AlSc2N3 [Pmmn] | PBEsol | B0: 225 GPa
Mo7NbC4 [P3m1] | PET-MAD-S 1.6 (machine-learned potential) | B0: 253 GPa
CuPdLaCa [F-43m] | PBEsol | B0: 64 GPa
AgTaHf [P4/nmm] | MACE-MPA-0 (machine-learned potential) | B0: 124 GPa
AgCuBa2Ge6 [Amm2] | PET-MAD-S 1.6 (machine-learned potential) | B0: 62 GPa
Zn2PdPt3Y2 [P3m1] | PBEsol | B0: 134 GPa
LiNaKSb [R3m] | PET-OMat-S (machine-learned potential) | B0: 13 GPa
AlNb3C2N2 [P3m1] | PBEsol | B0: 208 GPa
In2Mn [P4/mmm] | HSE06 | B0: 42 GPa
KAlC2O6 [R-3] | PBEsol | B0: 65 GPa
ordered NbTe1.25S0.75 [Cm] | rVV10 | B0: 35 GPa
IrV7 [I4/mmm] | PET-OMat-S (machine-learned potential) | B0: 203 GPa